Simulation summary

According to LAK on r2SCAN geometries, a Ga atom (bonded to 5 O; 2.64 Å from the defect) (the lower in coupling of 2 such) at an O vacancy holding two H (charge +2; as one H on metal and a hydroxyl; the missing O was bonded to 3 Ga; nearest metals Ga at 1.7 Å, Ga at 2.1 Å, Ga at 2.9 Å, Ga at 3.3 Å and Ga at 3.4 Å) in Ga2O3 (amorphous) (remark: such values missed their lab check; a learned potential made the glass) has a C_Q(⁷¹Ga) of -24.0 MHz.
According to CCSD(T) with measured sublimation enthalpies and rev-vdW-DF2's formation energy of the solid, the reaction Ti(CH3)Cl3(g) + 7 SiH3Cl(g) → TiSi2(s) + 5 SiCl2(g) + 10 H2(g) + CH4(g) has a reaction enthalpy at 298 K of 5.44 eV.
At the optB88-vdW//rev-vdW-DF2 level, an adlayer of CuCp on Al/Cu-terminated η2-CuAl(001) (axes b < c < a) (periodic surface cell of 1.48 square nanometres) (remark: not checked against measurements) shows an E_form per adsorbate (mean, 0.7 nm⁻², reference states Cu(s), CH4(g), H2(g)) of 5.25 eV, an E_form per adsorbate (mean, 1.4 nm⁻², reference states Cu(s), CH4(g), H2(g)) of 5.11 eV, an E_form per adsorbate (mean, 2.0 nm⁻², reference states Cu(s), CH4(g), H2(g)) of 5.21 eV, an E_form per adsorbate (mean, 2.7 nm⁻², reference states Cu(s), CH4(g), H2(g)) of 5.16 eV, an E_form per adsorbate (mean, 3.4 nm⁻², reference states Cu(s), CH4(g), H2(g)) of 5.31 eV and an E_form per adsorbate (mean, 4.1 nm⁻², reference states Cu(s), CH4(g), H2(g)) of 5.45 eV.
According to B3LYP-D4/C-PCM with no outer waters, aqueous [Sn(C3H2O4)2(H2O)2] (octahedral, singlet, ligand bound by 4 carboxyl O; ligand, in any protonation state: malonate) has a smallest bond length r(Sn–O) to a ligand carboxyl group of 2.039 angstrom, a greatest interatomic distance between tin and a carboxyl oxygen bonded to it of 2.053 angstrom and a Sn–O_w bond distance of 2.168 angstrom.